At the r2SCAN+rVV10 level, Co(CO)3(NO) on fluorinated α-Al2O3(0001) with 15.3 bridging F/nm² (coverage 0.73 per nm², intact) shows a shortest nonbonded distance from adsorbate C to surface F of 3.03 Å. At the transition-state theory on optB88-vdW//r2SCAN+rVV10 level, tetrakis(dimethylamido)zirconium adsorbed on bare TiN(100) surface (1.16 nm² cell, gas at 10 Pa) (remark: not checked against measurements) shows a log10 of the equilibrium fractional coverage by the intact molecule, ignoring reactions (250 °C) of 0.0. According to LDA, perovskite-type SrTiO3 in which lanthanum replaces 1 of the strontium atoms and nitrogen replaces 1 of the oxygen atoms in 4 formula units (lowest arrangement found, stress-free, space group P1, pseudocubic axes a ≤ b ≤ c, single domain at 0 K and fixed strain) (remark: the same calculation in r2SCAN+rVV10 missed its lab check; the cell is polar, so this may be a frozen ferroelectric's response; omits the quantum motion that keeps real SrTiO3 non-polar) has a permittivity between fields of ±1 MV/cm (along a) of 139, a polarization induced by 1 MV/cm (along a, in the stiffer sense) of 11.04 μC/cm², an energy density stored at 1 MV/cm (along a, in the stiffer sense) of 4.90 J/cm³, a polarization induced by 1 MV/cm (along a, in the softer sense) of 13.36 μC/cm² and an energy density stored at 1 MV/cm (along a, in the softer sense) of 6.11 J/cm³. According to ωB97M-V//ωB97X-D3(BJ), the formation of PtH2(CH3)2(CO) from Pt(CH3)2(CO) and H2 by gas-phase oxidative addition (remark: this method missed its lab check on activation energies; strong spin-orbit coupling is left out) has a transition-state enthalpy at 298 K (relative to the separated reactants, triplet path, step 2 of 2) of 194.3 kJ/mol. According to DD-PBE0, V_O defect in amorphous In-Ga oxide, In/Ga = 1/5 (180-atom sample no. 8) (remark: a learned potential made the glass; not checked against measurements) has a long-range migration barrier from the deepest site (charge +2) of 1.59 eV. At the r2SCAN + Boltzmann transport level, fcc Rh(111) with 8.0 nm⁻² of O, randomly deposited and then annealed (mean of 2 samples, 100 Å² surface cell) (remark: this method missed its lab check) shows a diffuseness 1 - p of electron scattering (share of drift momentum lost, 0 if specular) of 0.905 and an added resistivity times thickness per surface of a thick film of 4.69 μΩ cm nm. At the transition-state theory on rev-vdW-DF2//r2SCAN+rVV10 (no better than guessing on published processes) level, the initial uptake of trimethylaluminium with no inhibitor on bare W(110) versus amorphous SiO2 with 4.1 OH per nm² (precursor at 10 Pa) (remark: this method missed its lab check on sticking probabilities; first steps on ideal surfaces, not a film's selectivity; one patch of a glass that a learned potential made; the slab has a lower form; this approach missed its lab check on selectivity; uptake on W(110) may be too high) shows a log10 of the uptake rate on W(110) over that on SiO2 (150 °C) of 0.0, a log10 of the uptake rate on W(110) over that on SiO2 (250 °C) of 0.0 and a log10 of the uptake rate on W(110) over that on SiO2 (350 °C) of 0.0. At the HSE06 on r2SCAN+rVV10 geometries level, Sc-doped wurtzite AlN with Sc on 16.7% of cation sites ((0001) film at -1% biaxial strain, one quasi-random Al40Sc8N48 cell, lowest unconstrained path found for polarization reversal in 48 formula units) shows a calculated band gap (at the transition state) of 4.83 eV. At the ωB97M-V//ωB97X-D3(BJ) level, the LaCl3 + C2H4 dissociation channel of the isolated LaCl3(C2H4) molecule (remark: not checked against measurements) shows a bond dissociation energy at 0 K of 0.68 eV. At the HSE06 (partly with r2SCAN force constants) + T-matrix and Boltzmann transport level, Mo on the In site in bixbyite In2O3 (space group Ia-3, No. 206) (C2-symmetric In site, charge +3, no free-carrier scattering, 1e20 defects/cm³) (remark: the same calculation in r2SCAN missed its lab check on dopants that give free carriers; the defect's scattering is probably a little low) shows a lattice thermal conductivity at 300 K (free paths limited by boundaries to 20 nm) of 3.16 W/(m K), a lattice thermal conductivity at 300 K (free paths limited by boundaries to 100 nm) of 4.93 W/(m K) and a lattice thermal conductivity at 300 K (free paths limited by boundaries to 1000 nm) of 8.10 W/(m K). At the a mean-field microkinetic model on optB88-vdW//rev-vdW-DF2 (worse than guessing on published processes) level, thermal ALD of TiAl on Al-terminated γ-TiAl(110) from TiBr4, then Al(N(CH3)2)3, then H2 (doses: 10 Pa for 2 s then 100 Pa for 10 s then 100 Pa for 10 s, with 5 s purges) (remark: this model missed its lab check; saturation is unsure, as dense layers rebuild the surface; etching, with solid TiC favoured; that may be false, as this functional puts deposition too far uphill) shows a net Al growth per cycle (300 °C) of -0.19 atoms/nm² and a net Ti growth per cycle (300 °C) of -0.19 atoms/nm². According to r2SCAN+rVV10, initially clean monoclinic HfO2(-111) with 6.9 HF per nm² adsorbed (1.31 nm² cell) (remark: a rebuilt layer, which a real surface needn't reach; from a provisional projection) has a mean ICOHP of the intact back bonds to O before the modification (surface Hf bonded to 1 F of the added atoms) of -4.36 eV and a mean ICOHP of the intact back bonds to O after the modification (surface Hf bonded to 1 F of the added atoms) of -4.36 eV. At the vdW-DF2 level, MeOH adsorbed on Co(0001), with a full layer of H in fcc hollows (coverage 1.19 per nm², intact) (remark: not checked against measurements) shows an adsorption energy (negative if bound) of -0.23 eV. At the r2SCAN level, an O vacancy with added 2 H near the interface of amorphous HfO2 on amorphous InGa3Zn2O8 (2.0 Å into the amorphous HfO2 from interface 1) (remark: one site in one model; includes a wider rearrangement of the stack; a lower structure may be missing; the passivant doesn't stay bonded at the defect; not checked against measurements) shows a passivation reaction energy (negative if exothermic) exchanging atoms with H2 molecules (Fermi level at mid-gap of amorphous InGa3Zn2O8) of -3.10 eV. According to RPBE, Mo segregant at the N-terminated Ru(0001)/TiN(111) coincidence interface (one solute atom per 1.01 nm², matched at 16:13 surface cells, rotated by 13.9°, TiN strained by 0.3% and 0.3%) (remark: the same calculation in r2SCAN missed its lab check; an idealized interface, with no sites tried inside the TiN) has a Rice-Wang change in the work of separation per solute atom (negative if embrittling) (solute on the Ru fracture surface) of 0.58 eV. At the r2SCAN level, an O-site vacancy in rutile SnO2 (in its lowest form at each charge) (remark: not checked against measurements) shows a relaxation volume (charge 0) of 1.2 Å³, a slope of the formation energy with tensile biaxial strain in the (001) plane (charge 0) of -17 meV/% and a slope of the formation energy with tensile strain under uniaxial stress along [100] (charge 0) of -3 meV/%. At the PBEsol on r2SCAN+rVV10 geometries level, Gd-for-Hf substitution at the (100)-plane 180° ferroelectric domain wall in o-phase (Pca2_1) HfO2 (with the tetragonal pattern kept and the polar layers in register, charge -1, defect at (0, 0, 0) of the non-polar parent's cell, one defect per 51 Å² of wall, wall moving with oxygen staying in its cation tetrahedron) (remark: not checked against measurements; depends on the cell's width) shows a barrier for the same area of wall without the defect of 0.321 eV. According to r2SCAN, HfO2 (Pca2₁) doped with Ce at 3.12% of the cation sublattice (stress-free, one quasi-random Hf31CeO64 cell, uniform polarization reversal with oxygen crossing the cation planes, through Pbcm) (remark: not checked against measurements) has a switching barrier of 179.7 meV per formula unit, an energy of the reversed state relative to the start, with the dopants left in place of -0.1 meV per formula unit and a spontaneous polarization (half the charge switched along c) of 69.9 μC/cm². According to scalar-relativistic r2SCAN, an isolated pair of neutral Ti and Ga atoms (lowest electronic state found, the interaction energy over the bare nuclei's repulsion) (remark: not checked against measurements; r2SCAN's free Ti atom has a configuration that isn't the lowest in CCSD(T)) has a screening function (0.9 Å apart) of 0.0135, a screening function (1 Å apart) of 0.00966, a screening function (1.1 Å apart) of 0.00686, a screening function (1.2 Å apart) of 0.00480, a screening function (1.3 Å apart) of 0.00337 and a screening function (1.4 Å apart) of 0.00237. At the transition-state theory on optB88-vdW//r2SCAN+rVV10 level, the reaction [C4H9O3P]H* + MoO2Cl2 → [C4H9O3P]MoO2Cl* + HCl at a full inhibitor layer of butylphosphonic acid (bound by BuPO3H2 + OH* → PC4H10O3* + H2O; 3.4 per nm²), less one molecule per cell, on amorphous MoO3 with 4.1 OH per nm² (a model of molybdenum's native oxide) (1.46 nm² cell, gas at 10 Pa) (remark: not checked against measurements; a structure isn't fully relaxed; from a constrained structure, not a true saddle; one patch of a glass that a learned potential made; the reference layer relaxed to a lower form; with estimated vibrations) shows a log10 of the net rate per site in s⁻¹, ignoring competing reactions (250 °C) of -0.8, a log10 of the net rate per site in s⁻¹, ignoring competing reactions (400 °C) of -0.8 and a log10 of the net rate per site in s⁻¹, ignoring competing reactions (550 °C) of -0.8. At the scalar-relativistic LDA level, a neutral Se atom interacting with a neutral Sn atom in vacuum (lowest electronic state found, relative to the separate atoms) (remark: not checked against measurements) shows an interaction energy (0.3 Å apart) of 10149.1 eV, an interaction energy (0.35 Å apart) of 6865.8 eV, an interaction energy (0.4 Å apart) of 4856.8 eV, an interaction energy (0.45 Å apart) of 3419.2 eV, an interaction energy (0.5 Å apart) of 2458.0 eV and an interaction energy (0.6 Å apart) of 1379.5 eV. According to optB88-vdW//rev-vdW-DF2, the reaction Al(CH3CH(CH2)CH3)2Cl* → Al(CH3CH(CH2)CH3)Cl* + CH3CH(CH2)CH3* on Al-terminated Al3Ta(110) (remark: this method puts whole depositions too far uphill; a pose with a barely broken bond is lower) has a reaction energy (each species adsorbed separately) of 0.13 eV. According to r2SCAN, a Ga atom (bonded to 4 O; 3.90 Å from the defect) at an O vacancy (charge +2; the missing O was bonded to 2 In and 1 Zn; nearest metals In at 2.0 Å, In at 2.1 Å, Zn at 2.3 Å, Ga at 3.1 Å and Zn at 3.2 Å) in amorphous InGaZnO4 of low density (5.24 g/cm³) (remark: not checked against measurements; a learned potential made the glass; includes a lasting rearrangement of the glass; without the cell's charged background, about 0.2 eV higher per unit of positive charge; with the core hole its sign may differ) has an initial-state Ga 1s binding-energy shift (relative to its element's mean in the defect-free film) of 0.34 eV and an initial-state Ga 1s binding-energy shift (relative to the same atom without the defect) of 0.33 eV. According to HSE06 on r2SCAN geometries, an O atom (neighbours Ga at 1.89 Å (which has 4 O), Zn at 1.90 Å (4 O), In at 2.17 Å (4 O), In at 2.36 Å (6 O); 2.44 Å from the defect) at interstitial H (charge -1; as H on metal; nearest metals Zn at 1.9 Å, In at 2.0 Å, In at 2.2 Å, Zn at 3.2 Å and Ga at 3.3 Å) in amorphous InGaZnO_x (In/Ga/Zn molar ratio 5/1/6) (remark: such values missed their lab check; a learned potential made the glass; usually not the lowest form at this charge) has a quadrupole coupling C_Q of ¹⁷O of 3.19 MHz and a field-gradient asymmetry η of 0.19.